Computed values

With r2SCAN with HSE06 band edges, we obtain for a PtIn₂ contact on AlGaN₂(0001) (remark: this method failed its lab check) an E_c − E_F at the interface of 1.76 eV and an E_F − E_v at the interface of 2.42 eV.
Calculations on Ga- or In-site Cd at the In₀.₂₅Ga₀.₇₅N-on-GaN(0001) interface (2.85 × 10¹⁴ atoms per square centimeter) with HSE (remark: a nearly equal site gives another shift) yield an E(Ga site, bulk GaN) − E(main interface site) of 0.21 eV, a site energy w.r.t. the main interface site (substituting for Ga, 1st GaN atomic layer) of 0.01 eV, an energy at the In site in the second atomic layer of In₀.₂₅Ga₀.₇₅N relative to the main interface site of 0.00 eV and an E(In site, bulk In₀.₂₅Ga₀.₇₅N) − E(main interface site) of -0.05 eV.
Calculations on Pm-3m FeRh(100) deposited on Fmmm Rb₂P₃(111) with r2SCAN+rVV10 with HSE06 band edges (remark: this method failed a lab check: a barrier's change between two metals on one substrate) yield an E_c − E_F at the interface of 0.49 eV and an E_F − E_v at the interface of 0.87 eV.
With r2SCAN with HSE06 band edges, we obtain for an Y₅Si₃ contact on Si(100), with segregated Be (remark: this method failed its lab check) an E_c − E_F at the interface of 0.26 eV and an E_F − E_v at the interface of 0.86 eV.
With r2SCAN+rVV10, we obtain for I4/mmm WSi2(101) on Imma Zn2SnO4(100) [spinel (110)] (remark: this method failed a lab check: work of separation) an interface separation energy of 2.20 J m⁻².
With r2SCAN with HSE06 band edges, we obtain for a ScPt contact on InP(100) (remark: this method failed its lab check) an E_c − E_F at the interface of 0.26 eV and an E_F − E_v at the interface of 1.07 eV.
Calculations on Sb-for-N substitution at the Pd/GaN interface, Pd(001) on GaN(0001) (1.42 × 10¹⁴ atoms per square centimeter) with r²SCAN (remark: the reference site may not be converged; a lone dopant may differ; an idealized interface; this method failed its lab check on Si and Ge) yield an interfacial segregation energy relative to bulk GaN of -5.58 eV.
Calculations on indium replacing silicon at the interface between MoSi₂(110) and Si(111) (1.95 × 10¹⁴ atoms per square centimeter) with r²SCAN (remark: the contact is strongly strained; an idealized interface; this method failed its lab check) yield an energy change on moving the impurity from bulk silicon to the interface of -1.29 eV, an interfacial segregation energy relative to bulk MoSi₂ of -2.50 eV and a partitioning energy (bulk MoSi₂ minus bulk Si) of 1.21 eV.
Calculations on the Sb₃Si/a-Al₂O₃ interface with r²SCAN (remark: a learned potential made the glass; this method failed a lab check: effective work function on HfO₂) yield an effective work function of 4.557 eV.
With r²SCAN, we obtain for the CoTi/a-ZrO₂ interface (remark: a learned potential made the glass) an electrode work function (WF) after interface cleavage of 3.616 eV and an ideal work of separation with unrelaxed surfaces of 3.803 J m⁻².
Calculations on a Nb₃Rh contact on Ge(111) with r²SCAN yield an interfacial energy per unit area (γ_int) of 0.47 J m⁻².
Calculations on BiOBr/In2Se3-tet bilayer with r2SCAN+rVV10 with HSE06 band edges (remark: this method failed a lab check: barrier for holes) yield a valence band offset (In₂Se₃-tet relative to BiOBr) of 2.467 eV.
With r²SCAN, we obtain for a NbB₂ contact on β-Ga₂O₃(001) an interfacial energy per unit area (γ_int) of 1.99 J m⁻².
Calculations on TaS2 on InP(001) with r²SCAN yield an interfacial energy per unit area (γ_int) of 0.22 J m⁻².
Calculations on a TiCr₂ contact on InGaP₂(110) with r²SCAN yield an interfacial energy per unit area (γ_int) of 0.12 J m⁻².
With a dielectric-dependent hybrid+SOC, we obtain for the interface of β-Ga₂O₃ with β-Al₁.₂₅In₀.₅Ga₀.₂₅O₃ (substrate: β-Ga₂O₃(010)) (remark: this method failed a lab check: barrier for holes) a valence band offset (β-Ga₂O₃ relative to β-Al₁.₂₅In₀.₅Ga₀.₂₅O₃) of 0.121 eV.